Calculations on a free-standing (001) film of 6 cation layers cut from antipolar orthorhombic (Pbca) HfO2 (indexed on a 10.0 × 5.2 × 5.0 Å cell, bare, doped with 1 Si for Hf per 52 Å² cell, dopants in the outermost cation layer) with one-shot HSE06 on r2SCAN+rVV10 orbitals and geometries (remark: the same calculation in r2SCAN+rVV10 missed its lab check) yield a Si segregation energy relative to the slab centre (negative if favourable) of -2.308 eV per Si.